Calculated properties

reduced-density amorphous InGaZnO4 (ρ = 5.24 g cm⁻³), O atom (neighbours Ga at 1.80 Å (which has 3 O), Ga at 1.91 Å (4 O), Zn at 1.96 Å (4 O); 4.36 Å from the defect) at an O vacancy holding one H (charge 0; as H on metal; the missing O was bonded to 2 In and 2 Zn; nearest metals In at 2.0 Å, Zn at 2.2 Å, Zn at 2.2 Å, In at 2.2 Å and Ga at 2.7 Å) / LAK on r²SCAN geometries (remark: not checked against measurements; a learned potential made the glass; it may ionize in a larger cell; this form is never the stable one in HSE06) / Fermi contact coupling A_iso of ¹⁷O: -52.6 MHz / smallest-magnitude principal value of the ¹⁷O hyperfine tensor: -38.2 MHz / oxygen-17 principal hyperfine parameter A of intermediate magnitude: -38.5 MHz / oxygen-17 principal hyperfine parameter A of largest magnitude: -81.0 MHz
tetragonal (P42/nmc) ZrO2 with Tb on 18.8% of the cation sites and compensating vacancies on 4.69% of the O sites, stress-free, one quasi-random Zr26Tb6O61 cell / PBEsol (remark: the same calculation in r2SCAN+rVV10 missed its lab check; the tetragonal cell is distorted, and is tetragonal only on average; nearer to cubic than to tetragonal) / one third of the trace of the static dielectric tensor at fixed strain: 36.1 / smallest principal value of εr^S (static): 33.8 / intermediate principal static κ at fixed strain: 36.3 / greatest principal value of the static relative permittivity tensor at zero strain change: 38.3
CH3NNH* → CH3NN* + H* on Pt(111) / harmonic transition-state theory on optB88-vdW//rev-vdW-DF2 (remark: the same calculation in rev-vdW-DF2 missed its lab check on barriers) / log10 k_fwd (s⁻¹) at 200 °C: 7.2 / log10 k_fwd (s⁻¹) at 300 °C: 8.1 / log10 k_fwd (s⁻¹) at 400 °C: 8.8 / log10 of the reverse rate constant in s⁻¹ at 300 °C, per site at unit coverages: 4.5 / log10 of the probability of reaction per surface impingement from the gas at 300 °C: 0.0
amorphous SiO2 with a free OH coverage of 1.4 per nm², ligand transfer O* + COCl2 → O-COCl* + Cl*, which hands Cl to a top Si atom (originally bonded to 4 O), 1.45 nm^2 surface supercell / transition-state theory on RPBE//r²SCAN+rVV10 (remark: not checked against measurements; one patch of a glass that a learned potential made; the site is in a strained three-membered ring; the surface is metastable, as it has a lower form) / common logarithm of the reaction frequency per free site in s⁻¹ at 150 °C, gas supplied at 1 Torr: -23.3 / common logarithm of the reaction frequency per free site in s⁻¹ at 250 °C, gas supplied at 1 Torr: -18.8 / common logarithm of the reaction frequency per free site in s⁻¹ at 350 °C, gas supplied at 1 Torr: -15.6
a-InGaO (In:Ga = 2:1), In atom (with a share of the trapped electrons; neighbours O at 2.10, 2.18, 2.26, 2.26 and 2.33 Å; nearest metal In at 3.13 Å; 1.9 Å from the defect) at an O vacancy (charge 0; the missing O was bonded to 4 In; nearest metals In at 1.8 Å, In at 1.9 Å, In at 2.4 Å, In at 2.5 Å and Ga at 3.5 Å) / r2SCAN (remark: not checked against measurements; a learned potential made the glass; with the core hole its sign may differ) / initial-state In 1s core-level binding energy shift relative to the In average in the defect-free film: 0.03 eV / In 1s binding energy shift without final-state effects, relative to the same atom in the absence of the defect: 0.38 eV
interfacial In dangling bond backed by two As and one O, with H added, in Al2O3 on In-terminated InAs(001), InAs side of interface 2 with Al2O3 (lower InAs(001) face, cation-terminated), distance 0.5 Å / HSE06 (remark: one site in one model; a nearby site is lower; a lower state of another sort isn't counted; a lower structure may be missing; not checked against measurements) / H BE w.r.t. isolated atom (Fermi level at InAs VB maximum, positive = bound): 1.39 eV / E_bind(H) (isolated-atom reference, exothermic positive, EF at midgap of InAs): 1.51 eV / energy released on binding a free H atom with the Fermi level at the bottom of the InAs conduction band: 1.63 eV
polar o-phase (Pca21) Hf0.5Zr0.5O2 (111) film with 10 layers of metal ions and vacuum on both sides, P ∥ c, alternating Hf/Zr planes, 1 × (OH⁻ on the P+ face, H⁺ on the P− face) adsorbed per 45 Å² / r²SCAN+rVV10 (remark: not checked against measurements) / cation layer 7–8 spacing (numbering from the +P face): 2.948 Å / cation layer 8–9 spacing (numbering from the +P face): 2.953 Å / cation layer 9–10 spacing (numbering from the +P face): 2.937 Å
cuprite (Cu2O), Na(Cu)-Cl(O) pair, lowest-energy configuration for each charge state / DD-r²SCAN (remark: not checked against measurements) / charge-state +1 relaxation volume, Fermi level pinned to the valence band edge: 25.8 Å3 / trace of the relaxation volume tensor for q = +1, EF at the CBM: 29.1 Å3 / minimum dE_f/dε over defect orientations for biaxial tensile strain in the (001) plane, q = +1, EF at the VBM: -53 meV/% / maximum dE_f/dε over defect orientations for biaxial tensile strain in the (001) plane, q = +1, EF at the VBM: -47 meV/% / rate of change of the formation energy with uniaxial-stress tensile strain along [110], q = +1, Fermi energy at the valence band edge, lowest value over orientations: -23 meV/% / upper limit over orientations of the formation energy vs. tensile strain slope, uniaxial stress along [110], charge +1, Fermi energy at the valence band edge: -7 meV/%
gas-phase dissociation ZrCl2(NEtMe) → ZrCl(NEtMe) + Cl / CCSD(T)//ωB97X-D3(BJ) (remark: not checked against measurements; a ground state's spin is unsure) / dissociation energy at 0 K: 5.46 eV
magnesium oxide (MgO), point defect Hf(Mg), overall spin moment 0 μB when the defect charge is +2, 1 μB when it is +1 / HSE06 / generalized coordinate change ΔQ, charge states +2/+1: 1.12 amu^½ Å / largest atomic displacement between the +2 and +1 charge states: 0.11 Å
beta-Si3N4, point defect H(N), N site at 2c on the 3-fold axis, defect charge -2, H off-site, resembling an interstitial adjacent to a vacancy / r2SCAN / smallest eigenvalue of the on-site force-constant matrix of H: 2.6 eV/Å² / on-site force constant of H along the intermediate principal axis: 6.3 eV/Å² / maximum principal value of the onsite force-constant tensor Φii of the hydrogen atom: 12.5 eV/Å²
surface reaction SiH2Cl2* → SiH2Cl* + Cl* on silicon-terminated Mo3Si(110) precovered with 3.7 PF3/nm², cell cross-section 1.35 nm^2 / harmonic transition-state theory on rev-vdW-DF2 (remark: this method missed its lab check on clean surfaces' barriers; the layer rearranges into a higher form than its reference, and a lower one may exist) / log10 of the reverse rate constant in s⁻¹ at 300 °C, per site at unit coverages: 6.6 / common logarithm of the reaction probability per surface collision from the gas phase at 300 °C, layer blocking not included: -1.8
tin oxide (SnO) in P4/nmm, brittle cleavage parallel to the (001) crystallographic plane, PbO-type (litharge) structure, cleavage plane between layers 2.48 Å apart, Sn outermost on each side / r²SCAN+rVV10 / constrained (uniaxial-strain) modulus M normal to the plane: 29 GPa
amorphous InGaZnO_x (In/Ga/Zn molar ratio 3/2/1), O atom (bonded to 3 In and 1 Zn; 3.58 Å from the defect) at an O vacancy (charge 0; the missing O was bonded to 1 In, 2 Ga and 1 Zn; nearest metals Ga at 1.8 Å, In at 1.8 Å, Zn at 2.5 Å, Ga at 2.5 Å and Ga at 3.5 Å) / r2SCAN (remark: such values missed their lab check; a learned potential made the glass) / NQCC C_Q for ¹⁷O: 2.30 MHz / asymmetry parameter η of the electric field gradient tensor: 0.62
H-terminated 4H-SiC(000-1) (one H per surface C atom), etch step (*Si)CH3 → *SiH + CH2(g) (CH2 leaving; once the site has reacted with 2 H2), supercell cross-section 0.98 nm² / HSE06-D3(BJ)//r²SCAN+rVV10 (remark: on the hexagonally stacked one of this polytype's two terraces) / computed gap between the highest occupied and lowest unoccupied levels of the thin slab before reaction, including surface states: 3.47 eV / E_HOMO (slab, before reaction, vs. vacuum): -4.69 eV / lowest unoccupied level of the slab relative to the vacuum level before reaction: -1.22 eV
monoclinic (P21/c) Hf0.5Zr0.5O2 with Eu on 12.5% of the cation sites and compensating vacancies on 3.12% of the O sites, stress-free, one quasi-random Hf14Zr14Eu4O62 cell / HSE06 / one third of the trace of the static dielectric tensor at fixed strain: 18.3 / smallest principal value of εr^S (static): 15.9 / intermediate principal static κ at fixed strain: 18.7 / greatest principal value of the static relative permittivity tensor at zero strain change: 20.3
silicon-rich hydrogenated amorphous silicon nitride (SiN:H) with 13% H (modelled as Si52N56H16), one HF molecule, at one cell's lowest site, centred 2.36 Å from the nearest atom of the undisturbed glass, closest contact H to N 1.64 Å / r²SCAN+rVV10 (remark: not checked against measurements; the glass is a bond-switching model; for the intact gas, which may also react with the glass) / insertion energy (from the gas phase, negative when bound): -0.55 eV / change in zero-point energy on dissolution: 0.07 eV
short-circuited Ir(111)/Hf0.5Zr0.5O2(111)/Ir(111) capacitor with the film in the ferroelectric Pca2_1 phase, 6 cation planes thick, ordered alloy, fcc Ir strained to fit the film, abrupt single-domain model, polarization counted from cubic fluorite, with 1/2 O removed and 1/2 F added for each outermost cation at its top interface, at the top electrode / PBEsol with a finer k-mesh on r²SCAN+rVV10 geometries (remark: the same calculation in r2SCAN+rVV10 missed its lab check; includes any change in the interface's bonding) / electron barrier change ΔΦn upon polarization switching (away from the electrode minus toward it): -0.22 eV
Ir(111), with a quarter layer of O in fcc hollows (2×2), surface O atom (bonded to Ir, and to Ti of the adsorbate; 0.8 Å above the adsorbate-free surface's top heavy atom) beside reacted TiBr4 (split into Br3Ti (on Ir and O) and Br (on Ir)), coverage 0.98 per nm² / RPBE ΔSCF on r²SCAN+rVV10 geometries (remark: its lab check passed, but had no case like this; other products may be lower) / O 1s binding energy (referenced to the Fermi level, calibrated to one measured line): 529.31 eV
HfSiO4 in I4_1/amd, La(Hf)-B(Si) pair, charge 0, atom: B with 4 O at 1.38 to 1.58 Å, part of the defect / HSE06 ΔSCF on r²SCAN geometries (remark: such values missed their lab check, which had only other elements) / B 1s XPS chemical shift vs. B on the Si site (q = -1): 1.20 eV
Ni(PF3)4(ads) on (Ni,Si)-terminated NiSi(111) with I preadsorbed at 3.9 nm⁻², cell cross-section 1.54 nm^2 / RPBE//rev-vdW-DF2 (remark: the same calculation in rev-vdW-DF2 missed its lab check on clean surfaces) / adsorption energy E_ads (negative = bound): 0.30 eV / E_ads − E_ads(clean surface), positive if weaker: 0.05 eV
gaseous TiCl3(dmp), name: trichloro(3-dimethylaminopropyl)titanium / ωB97M-V//ωB97X-D3(BJ) (remark: not checked against measurements) / ionization energy without geometry relaxation: 9.42 eV / EA_v: 1.68 eV / electron affinity (adiabatic): 2.22 eV / vertical detachment energy of the anion: 2.59 eV
amorphous InGaZnO_x (In/Ga/Zn molar ratio 5/1/6), Ga atom (neighbours O at 1.79, 1.84 and 1.89 Å; nearest metal Zn at 2.78 Å; 1.64 Å from the defect) with the most spin in its sphere at an O vacancy holding one H (charge 0; as H on metal; the missing O was bonded to 1 In, 1 Ga and 2 Zn; nearest metals Ga at 1.6 Å, In at 2.0 Å, Zn at 2.6 Å, Zn at 2.7 Å and Zn at 2.7 Å) / HSE06 on r²SCAN geometries (remark: not checked against measurements; a learned potential made the glass; it may ionize in a larger cell; this method's Ga and In couplings were 30 to 70% too small in two measured radicals; the isotropic part lacks core polarization; this form is never the stable one in HSE06) / isotropic average Tr(A)/3 of the ⁶⁹Ga hyperfine tensor: 1186 MHz / principal ⁶⁹Ga hyperfine coupling constant of smallest magnitude: 1129 MHz / ⁶⁹Ga hyperfine principal value (intermediate in magnitude): 1131 MHz / gallium-69 principal hyperfine parameter A of largest magnitude: 1298 MHz
C in Fd-3m, H(i)-V(C) pair, charge -3, atom: C with 1 H at 1.11 Å and 3 C at 1.51 Å, 1.1 Å from the defect / HSE06 ΔSCF on r²SCAN geometries (remark: such values missed their lab check; one k-point can split like atoms by about 0.3 eV; it made C-H's shift too negative) / C 1s core-electron binding energy shift (ΔCEBE) relative to the pristine lattice: -4.24 eV
Ta(CH3)3Cl2* → Ta(CH2)(CH3)2Cl2* + H* on Al-terminated Al3Ta(110) with 17.2 H nm⁻² preadsorbed, cell cross-section 1.4 nm^2 / harmonic transition-state theory on RPBE//rev-vdW-DF2 (remark: the surface itself rearranges; the layer rearranges into a higher form than its reference, and a lower one may exist; the search may have missed a lower arrangement of the layer; may include a further rebuilding of the surface; a lower path may have been missed; may be too fast, as any rise to the separated fragments isn't counted) / common logarithm of the reaction probability per surface collision from the gas phase at 300 °C, layer blocking not included: -26.2
ordered Ga0.75Al0.25P in P-43m, point defect Rh(Al), chemically ordered alloy / HSE06 (remark: less sure for a partly filled d or f shell; a lower state may be missing; a charge may not be stable) / ε(1+/0) − Ev: 0.87 eV / Ec − ε(1+/0): 1.42 eV / ε(0/1-) − Ev: 0.88 eV / Ec − ε(0/1-): 1.41 eV
aqueous PO(OH)2-OPO(OH)2 + HF2⁻ reaction (P–O cleavage, cluster model of phosphosilicate glass), explicit solvation by 3 further H2O, 1 mol dm⁻³ etchant, by an associative mechanism / ωB97M-V/SMD//B3LYP-D4 (remark: this method missed its lab check; the change with temperature is unreliable) / log10 of the Eyring rate constant per bond (s⁻¹) at 80 °C and 1 M etchant: -0.3
ordered Mg0.5Zn0.5O in Pmc2_1, point defect Cl(O), chemically ordered alloy, host site 2a with 2 Mg/2 Zn coordination, d_avg = 1.98 Å / DD-RSH-CAM / distance between Cl and its nearest neighbor Mg in the +1 charge state: 2.37 Å / displacement of Cl from the lattice site in charge state +1: 0.10 Å
adsorbed SiH3(NiPr2) on clean GaN(10-10), adsorbed without dissociation, 1.01/nm² / RPBE-D3//r²SCAN+rVV10 (remark: not checked against measurements; at best metastable, as a reacted form is lower in r2SCAN+rVV10) / adsorption energy (negative if bound): -1.08 eV
HfO2(-111) (monoclinic, clean surface), Ge atom (in Cl3Ge; bonded to 3 Cl, and to O of the surface) of reacted GeCl4 (split into Cl3Ge (on Hf and O) and Cl (on Hf)), adsorbed at a surface density of 0.76 × 10¹⁴ per cm² / HSE06 ΔSCF on r²SCAN+rVV10 geometries (remark: its lab check passed, but had no case like this; a 3p hole stands in for the 3d one; other products may be lower; less sure, as electrons probably drifted into a level that the hole pulls down) / EB(Ge 3d5/2) (adsorbate-free surface E_vac = 0, calibrated to one experimental line): 38.43 eV
single H atom inserted into amorphous Ru72B28, not ZPE-corrected, mean across cells / r2SCAN (remark: this method missed its lab check on diffusion barriers; for H in metallic glasses such barriers are mostly above the measured ones; a learned potential made the glass) / Ea,perm (per atom, vs. H2 gas): 0.71 eV / activation energy of the diffusion coefficient: 0.68 eV
HCl* → Cl* + H* on RhAl(110) (Al/Rh-terminated) with 8.9 O/nm² preadsorbed, cell cross-section 1.01 nm^2 / r²SCAN+rVV10//rev-vdW-DF2 (remark: the same calculation in rev-vdW-DF2 missed its lab check on clean surfaces' barriers; the saddle has no imaginary mode on a rigid slab; the surface itself rearranges; may include a further rebuilding of the surface; the clean surface's value is doubtful; the top lies below the separated reactants or products) / transition-state energy relative to that on the clean surface, both referenced to the gas phase: -0.25 eV